compound  symmetry  theory  result
Ca1 Co2 O8 Sb2  Cmce  r2SCAN+U  D_calc 5.18 g/cm³; signed distance to the hull of all other phases (positive above) 196 meV per atom
Ba4 O12 Te1 Zr3  Im-3m  DFT (r2SCAN)  volume 15 Å^3/atom